Q: What does DFT-r2SCAN give for a self-trapped electron in Y2ScN3 (P-3m1) (remark: no self-trapped carrier was found)?
A: The stabilisation energy of the self-trapped state is 0.00 eV.

Task: estimate the DFT-r2SCAN result for an electron trapped by its own lattice distortion in ordered Hg₀.₅Cd₀.₅O (C2/m) (remark: The perfect crystal gains by a distortion that a defect or a carrier set off in another calculation, so it is probably unstable at 0 K, and these numbers are for the undistorted form; no self-trapped carrier was found).
Answer: stabilisation energy of the self-trapped state 0.00 eV

Q: What does r2SCAN+rVV10 give for a self-trapped electron in BiScS3 (P21/m) (remark: no self-trapped carrier was found)?
A: The stabilisation energy of the self-trapped state is 0.00 eV.

Q: What does r2SCAN+rVV10 give for an electron trapped by its own lattice distortion in BaGeSiS₄ (P2₁/m)?
A: The stabilisation energy of the self-trapped state is 0.25 eV, the depth of the level below the bottom of the conduction band is 1.43 eV and the energy cost of the lattice distortion is 1.18 eV.

Task: estimate the DFT-r2SCAN result for a self-trapped hole (STH) in MoCu₂O₄ (Fddd) (remark: no self-trapped carrier was found).
Answer: stabilisation energy of the self-trapped state 0.00 eV

Task: estimate the r2SCAN+rVV10 result for a self-trapped hole (STH) in HfAgCsTe₃ (P2₁/m) (remark: no self-trapped carrier was found).
Answer: stabilisation energy of the self-trapped state 0.00 eV

Task: estimate the DFT-r2SCAN result for a self-trapped hole (STH) in TaLaBa₂O₆ (P2₁/c).
Answer: stabilisation energy of the self-trapped state 0.67 eV, level position above the VBM 2.05 eV and energy cost of the lattice distortion 1.38 eV

Task: estimate the DFT-r2SCAN result for a self-trapped hole in Sc2Se2S (C2/m) (remark: no self-trapped carrier was found).
Answer: stabilisation energy of the self-trapped state 0.00 eV

Q: What does DFT-r2SCAN give for an electron trapped by its own lattice distortion in ZnBa₂Si₂O₇ (C2/c) (remark: no self-trapped carrier was found)?
A: The stabilisation energy of the self-trapped state is 0.00 eV.

Q: What does r2SCAN+rVV10 give for a self-trapped hole (STH) in NaCl-type SrTe (remark: no self-trapped carrier was found)?
A: The stabilisation energy of the self-trapped state is 0.00 eV.

Task: estimate the DFT-r2SCAN result for a self-trapped electron in Ba2Mg(BO3)2 (R-3m).
Answer: stabilisation energy of the self-trapped state 0.84 eV, depth of the level below the bottom of the conduction band 2.91 eV, energy cost of the lattice distortion 2.07 eV and barrier height for site-to-site hopping 0.70 eV

Task: estimate the r2SCAN+rVV10 result for a self-trapped electron in wurtzite CdSe (P63mc) (remark: no self-trapped carrier was found).
Answer: stabilisation energy of the self-trapped state 0.00 eV

Q: What does r2SCAN+rVV10 give for a self-trapped hole (STH) in rhombohedral Bi₂Te₃ (R3̄m) (remark: no self-trapped carrier was found)?
A: The stabilisation energy of the self-trapped state is 0.00 eV.

Task: estimate the r2SCAN+rVV10 result for a self-trapped electron in Ag2InAlTe4 (I-4) (remark: no self-trapped carrier was found).
Answer: stabilisation energy of the self-trapped state 0.00 eV

Task: estimate the DFT-r2SCAN result for an electron trapped by its own lattice distortion in Rh2O3(II)-type Ga₂O₃ (remark: no self-trapped carrier was found).
Answer: stabilisation energy of the self-trapped state 0.00 eV

Task: estimate the DFT-r2SCAN result for a self-trapped hole (STH) in K₂CdSe₂O₆ (R3̄m).
Answer: stabilisation energy of the self-trapped state 0.87 eV, level position above the VBM 2.14 eV, energy cost of the lattice distortion 1.27 eV and barrier height for site-to-site hopping 0.40 eV